N₂VW (space group Pmm2, orthorhombic), under 10 GPa pressure by PBEsol => cell volume per atom 9 A^3/atom
Fe (space group I4/mmm, tetragonal), +2.4% biaxial strain parallel to (001) by EAM (force field) (remark: doubtful: it relaxed to a cell whose proportions differ from the given one's by over 8%) => maximum zone-centre phonon frequency ω_max of the modelled cell 332.4 cm^-1, elastic strain energy -11.48 meV/atom, average in-plane normal stress (+ tensile, − compressive) -9.750 GPa
CoNi2Cu2 (space group R3m) by PBEsol => lattice parameter along the a axis 2.467 Å, cell length c 30.49 Å, ρ_calc 9.407 g/cm^3, average nearest-neighbor distance 2.447 Å
Co3Cu4Ga (space group P3m1) by SevenNet-0 (machine-learned potential) => lowest Γ-point phonon frequency excluding acoustic modes (imaginary reported as negative) 32.13 cm^-1